MgCdO2 (Pmmn, No. 59), on the lattice of MgZnO2 by HSEsol → computed smallest direct gap 4.128 eV